With HISS, we obtain for As1 B6 P2 Sb3 (P3m1) a mean atomic volume of 14.8 Å^3/atom. Calculations on GeSi2 (P2/m) with HSEsol yield a theoretical smallest direct gap of 1.107 eV. With DFT (PBEsol), we obtain for Ag1 Cu1 Fr2 O4 (Amm2) a mean atomic volume of 23.7 Å^3/atom. Calculations on Ti2S (P63/mmc) (on the lattice of Hf2S) with HSE12 (remark: without LO-TO splitting) yield a top zone-centre optical mode of 221 cm⁻¹. With r2SCAN+rVV10, we obtain for NbAl (Cm) a theoretical bandgap energy of 0.00 eV. With DFT (r2SCAN), we obtain for LuSc3S4F4 (I4mm) (+2.25% biaxial strain in the (110) plane) an out-of-plane strain ε$_{⊥}$ for the (110) orientation of -1.989 %. Calculations on Pd2NiSn4 (R-3m) with DFT (r2SCAN) yield a mean atomic volume of 20.2 Å^3/atom. With rVV10, we obtain for C2 Ge1 O4 (C2/c) a mean atomic volume of 13.0 Å^3/atom. With hybrid DFT (HSE06), we obtain for As2 Ga1 In2 N1 (P3m1) a lowest zone-center optical phonon frequency (negative if imaginary) of 40.49 cm⁻¹. With hybrid DFT (HSE06), we obtain for Bi1 Br3 (C2/m) (-0.5% biaxial strain in the (001) plane) a theoretical smallest direct gap of 3.489 eV. Calculations on Ba1 Ga1 Sr2 (P4mm) with DFT (PBEsol) yield an elastic-constant Debye temperature T$_{D}$ of 165.2 K. With DFT (LDA), we obtain for Ni2 Si2 Y1 (I4/mmm) (+2% biaxial strain in the (110) plane) an average DOS within approximately ±0.2 eV of the Fermi level of 0.661 states/eV per atom, an elastic strain energy of 9.001 meV/atom and an average in-plane normal stress (+ tensile, − compressive) of 4.847 GPa. Calculations on Pt1 Sr1 Ta1 (P4/nmm) with hybrid DFT (HSE06) yield an average DOS within approximately ±0.2 eV of the Fermi level of 0.667 states/eV per atom, a Hill-averaged shear modulus G$_{H}$ of 30.73 GPa, an isotropic Young's modulus in the Voigt–Reuss–Hill (VRH) scheme of 80.82 GPa, an elastic constant C$_{11}$ of 157.0 GPa, an elastic constant C$_{12}$ of 64.73 GPa and an elastic constant C$_{13}$ of 45.73 GPa. Experiment gives unstrained Si (Fd-3m) a highest zone-centre phonon of 520 cm⁻¹ (Raman scattering). With SCC-DFTB (tight binding), we obtain for BC8 Si (+1.5% biaxial strain in the (110) plane, other dimensions held) (remark: without LO-TO splitting) a top zone-centre optical mode of 453 cm⁻¹. With PET-OMat-S (machine-learned potential), we obtain for ordered Ga$_{0.6}$Al$_{0.4}$P$_{0.6}$Sb$_{0.4}$ (Imm2) a formation energy from the elements of -0.32 eV per atom. With DFT (r2SCAN), we obtain for Cd4 Hg1 Mg1 Se5 Te1 (Cm) a mean atomic volume of 29.6 Å^3/atom. With DFT (LDA), we obtain for ordered PbSe$_{0.8}$Te$_{0.2}$ (C2/m) a mean atomic volume of 28.0 Å^3/atom. With rev-vdW-DF2, we obtain for ordered In$_{0.25}$Al$_{0.75}$As$_{0.25}$Sb$_{0.75}$ (Amm2) a Hill-averaged shear modulus G$_{H}$ of 27.73 GPa, an isotropic Young's modulus in the Voigt–Reuss–Hill (VRH) scheme of 70.13 GPa, a Hill-averaged Poisson ratio of 0.265, an empirically predicted hardness H$_{V}$ of 4.187 GPa and a polycrystalline P-wave velocity of 4.431 km/s. With PET-OMAD-S (machine-learned potential), we obtain for Al2 As1 Cu1 S2 (I$\bar{4}$m2) (on the lattice of CuGa2AsS2) a lowest zone-center optical phonon frequency (negative if imaginary) of 75.11 cm⁻¹. With DFT (PBEsol), we obtain for Pb3Si4 (R-3m) an elastic constant C$_{33}$ of 96.38 GPa, an elastic constant C$_{44}$ of 24.08 GPa, a Hill-averaged Poisson ratio of 0.273, a polycrystalline P-wave velocity of 3.720 km/s, a transverse elastic wave velocity in the polycrystal of 2.078 km/s and an elastic-constant Debye temperature T$_{D}$ of 226.7 K. Calculations on Pb6SnS7 (R-3m) with hybrid DFT (HSE06) yield a mean atomic volume of 26.3 Å^3/atom. Calculations on Al2 Ba1 Zn2 (P4/mmm) with DFT (PBEsol) (remark: without LO-TO splitting) yield a top zone-centre optical mode of 257 cm⁻¹. With PBEsol+SOC, we obtain for Ir1 Mn1 Rh1 Sn1 (Pmmm) (on the lattice of MnCoIrSn) a net spin moment of 1.02 μB/atom. Calculations on Mo1 Sn1 W6 (Pm$\bar{3}$) with DFT (PBEsol) yield a Hill-averaged Poisson ratio of 0.334, a polycrystalline P-wave velocity of 4.983 km/s, a transverse elastic wave velocity in the polycrystal of 2.490 km/s and an elastic-constant Debye temperature T$_{D}$ of 328.4 K. With hybrid DFT (HSE06), we obtain for Ag5 Ir2 (C2/m) (remark: without LO-TO splitting) a top zone-centre optical mode of 193 cm⁻¹. With vdW-DF2, we obtain for Ir1 Ni1 Si2 (Pmm2) a mean atomic volume of 13.9 Å^3/atom. With hybrid DFT (HSE06), we obtain for As2 Ge1 K2 (Ibam) a formation energy from the elements of -0.46 eV per atom. Calculations on Bi1 Br1 Se1 (P2$_{1}$/m) with r2SCAN+D3(BJ) yield a lowest zone-center optical phonon frequency (negative if imaginary) of 29.43 cm⁻¹. With BLYP, we obtain for ilmenite-type CuVO$_{3}$ (R$\bar{3}$) a mean atomic volume of 10.8 Å^3/atom. With hybrid DFT (HSE06), we obtain for Mg2AuGaSe4 (I-42m) a cell length a of 5.966 Å, a lattice constant c of 11.44 Å, a ρ of 5.147 g/cc, a mean nearest-neighbour distance of 2.485 Å, a minimum first-shell distance around Mg of 2.571 Å and a longest Mg–neighbour distance in the first coordination sphere of 2.571 Å. Calculations on Ag1 Nb2 Ru1 (P4/mmm) with hybrid DFT (HSE06) yield a lowest zone-center optical phonon frequency (negative if imaginary) of 115.3 cm⁻¹. With r2SCAN+D4, we obtain for BaCa2I4Br2 (C2) (remark: doubtful: it includes the strain energy of another functional's geometry) a mixing enthalpy with respect to P$\bar{3}$1m BaCa$_{2}$Br$_{6}$ and P$\bar{3}$1m BaCa$_{2}$I$_{6}$ of 1.705 meV/atom.